First-principles data

formula, space group, system, theory, remark, electron affinity [eV]
K2Na2HgAs2, R-3m, "(11-20)-oriented surface, t_film = 8.0 Å", HISS, -, 2.35
HgPbO3, R-3, "(11-20) surface, 8.7 Å film", r²SCAN, -, 6.31
MgCdSSe, P4/mmm, "(110)-oriented surface, t_film = 10.9 Å", PBEsol+D3(BJ), -, 4.96
scandium antimonide (ScSb), P63/mmc, "(11-20)-oriented surface, t_film = 8.2 Å", r²SCAN, -, 4.36
BaScAuTe3, Cmcm, "(110)-oriented surface, t_film = 12.5 Å", r²SCAN, "doubtful: the cells may differ in a second way, such as a distortion that only some of them made, so their differences needn't come from the stated change", 3.82
Ga4N3As, Cm, "(010)-oriented surface, t_film = 8.4 Å", r²SCAN, -, 4.24
Na2TlPO4, I-42m, "(100) surface, 8.4 Å film", HSE06, -, 3.23
Ca2CdSb2, Cmc21, "(010) surface, 8.6 Å film", PBEsol, -, 2.92